formula	symmetry	functional	mean Hf-site bond distance (CN = 7) [angstrom]
baddeleyite-type HfO₂	-	DFT (PBE)	2.153
HfTi₃Si₃Ge	Pm, No. 6	r2SCAN meta-GGA	2.713